Compound; Space group; Functional; Calculated Eg^dir [eV]
ZnSnF4; P-1; DFT-HSE06; 4.27
K2Pt(NO2)3Cl3; P21/m; DFT-HSE06; 4.09